Simulation summary

When thortveitite-type scandium pyrogermanate is calculated with MACE-MPA-0+D3(BJ) (machine-learned potential) (remark: without LO-TO splitting), the highest phonon wavenumber at q = 0 (without LO–TO splitting) is 943 cm⁻¹.